Task: estimate the r²SCAN result for AgF₄Na₂ [P2₁/c, #14].
Answer: average QTAIM atomic volume of Na 8.1 Å^3, average QTAIM atomic volume of Ag 16.2 Å^3 and average QTAIM atomic volume of F 15.6 Å^3

Q: What does r²SCAN+rVV10 give for AlBiCl₄Se [I4̄, #82]?
A: The average QTAIM atomic volume of Bi is 23.8 Å^3, the average QTAIM atomic volume of Al is 4.5 Å^3, the average QTAIM atomic volume of Se is 32.7 Å^3 and the average QTAIM atomic volume of Cl is 32.9 Å^3.

Task: estimate the r²SCAN result for FO₇Ta₃ [Cmmm, #65].
Answer: average QTAIM atomic volume of Ta 8.8 Å^3, average QTAIM atomic volume of O 13.3 Å^3 and average QTAIM atomic volume of F 12.8 Å^3

Task: estimate the r²SCAN+U result for Ba₂CrNpO₆ [Fm3̄m, #225].
Answer: average QTAIM atomic volume of Ba 21.9 Å^3, average QTAIM atomic volume of Cr 7.8 Å^3, average QTAIM atomic volume of Np 14.2 Å^3 and average QTAIM atomic volume of O 12.9 Å^3

Task: estimate the r²SCAN+rVV10 result for Ca₂ScSe₄Sr [P2/m, #10].
Answer: average QTAIM atomic volume of Sr 17.9 Å^3, average QTAIM atomic volume of Ca 13.8 Å^3, average QTAIM atomic volume of Sc 12.6 Å^3 and average QTAIM atomic volume of Se 35.8 Å^3

Q: What does r²SCAN give for La₂Pt₆SiSn [Pmmn, #59]?
A: The average QTAIM atomic volume of La is 21.2 Å^3, the average QTAIM atomic volume of Pt is 22.8 Å^3, the average QTAIM atomic volume of Sn is 19.8 Å^3 and the average QTAIM atomic volume of Si is 9.8 Å^3.

Task: estimate the r²SCAN result for Bi₄GaPd₁₅ [P4/mmm, #123].
Answer: average QTAIM atomic volume of Pd 16.5 Å^3, average QTAIM atomic volume of Ga 12.4 Å^3 and average QTAIM atomic volume of Bi 18.7 Å^3

Q: What does r²SCAN give for NbRu₅Ti₄ [P4/mmm, #123]?
A: The average QTAIM atomic volume of Ti is 9.1 Å^3, the average QTAIM atomic volume of Nb is 13.1 Å^3 and the average QTAIM atomic volume of Ru is 19.4 Å^3.

Q: What does r²SCAN give for YSc2MgCu4 [R-3m]?
A: The average QTAIM atomic volume of Y is 15.9 Å^3, the average QTAIM atomic volume of Sc is 12.0 Å^3, the average QTAIM atomic volume of Mg is 6.0 Å^3 and the average QTAIM atomic volume of Cu is 23.8 Å^3.

Task: estimate the r²SCAN+U result for MoO₇P₂ [Pa3̄, #205].
Answer: average QTAIM atomic volume of Mo 10.5 Å^3, average QTAIM atomic volume of P 2.7 Å^3 and average QTAIM atomic volume of O 17.0 Å^3

Task: estimate the r²SCAN+rVV10 result for AsBaS₂ [C2, #5].
Answer: average QTAIM atomic volume of Ba 27.8 Å^3, average QTAIM atomic volume of As 24.2 Å^3 and average QTAIM atomic volume of S 29.3 Å^3

Q: What does r²SCAN+rVV10 give for AgAuCl₆Fr₂ [I4/mmm, #139]?
A: The average QTAIM atomic volume of Fr is 40.7 Å^3, the average QTAIM atomic volume of Ag is 18.0 Å^3, the average QTAIM atomic volume of Au is 18.9 Å^3 and the average QTAIM atomic volume of Cl is 28.8 Å^3.

Task: estimate the r²SCAN result for La2NbRh4As3 [P-4m2].
Answer: average QTAIM atomic volume of La 20.6 Å^3, average QTAIM atomic volume of Nb 15.3 Å^3, average QTAIM atomic volume of Rh 19.0 Å^3 and average QTAIM atomic volume of As 18.4 Å^3

Q: What does r²SCAN+rVV10 give for TeI4 [P-1]?
A: The average QTAIM atomic volume of Te is 24.2 Å^3 and the average QTAIM atomic volume of I is 45.8 Å^3.

Task: estimate the r²SCAN result for LaPdGa3 [I-4m2].
Answer: average QTAIM atomic volume of La 22.5 Å^3, average QTAIM atomic volume of Pd 21.5 Å^3 and average QTAIM atomic volume of Ga 18.1 Å^3

Q: What does r²SCAN give for F₆ReSn [Fm3̄m, #225]?
A: The average QTAIM atomic volume of Sn is 20.3 Å^3, the average QTAIM atomic volume of Re is 11.8 Å^3 and the average QTAIM atomic volume of F is 16.8 Å^3.

Task: estimate the r²SCAN result for Mo₂Ta₅ [P1̄, #2].
Answer: average QTAIM atomic volume of Ta 17.1 Å^3 and average QTAIM atomic volume of Mo 17.8 Å^3

Q: What does r²SCAN give for Ca₄Cu [C2/m, #12]?
A: The average QTAIM atomic volume of Ca is 28.8 Å^3 and the average QTAIM atomic volume of Cu is 53.6 Å^3.

Task: estimate the r²SCAN result for Sr2Au6Al [Fm-3m].
Answer: average QTAIM atomic volume of Sr 17.8 Å^3, average QTAIM atomic volume of Au 26.4 Å^3 and average QTAIM atomic volume of Al 6.1 Å^3

Q: What does r²SCAN give for Pd₅SbSc₆ [Cmmm, #65]?
A: The average QTAIM atomic volume of Sc is 11.2 Å^3, the average QTAIM atomic volume of Pd is 25.4 Å^3 and the average QTAIM atomic volume of Sb is 30.6 Å^3.

Q: What does r²SCAN give for Cu₃Hf₂Pd [P4mm, #99]?
A: The average QTAIM atomic volume of Hf is 13.7 Å^3, the average QTAIM atomic volume of Pd is 19.1 Å^3 and the average QTAIM atomic volume of Cu is 15.3 Å^3.

Task: estimate the r²SCAN+rVV10 result for Na4CaGe2Se6 [C2].
Answer: average QTAIM atomic volume of Na 9.8 Å^3, average QTAIM atomic volume of Ca 14.0 Å^3, average QTAIM atomic volume of Ge 16.4 Å^3 and average QTAIM atomic volume of Se 39.5 Å^3

Task: estimate the r²SCAN result for CaGdLiS₃ [C2/m, #12].
Answer: average QTAIM atomic volume of Li 3.7 Å^3, average QTAIM atomic volume of Ca 14.0 Å^3, average QTAIM atomic volume of Gd 16.2 Å^3 and average QTAIM atomic volume of S 31.8 Å^3

Q: What does r²SCAN give for Ti3Ni7P4 [C2/m]?
A: The average QTAIM atomic volume of Ti is 9.5 Å^3, the average QTAIM atomic volume of Ni is 11.0 Å^3 and the average QTAIM atomic volume of P is 14.8 Å^3.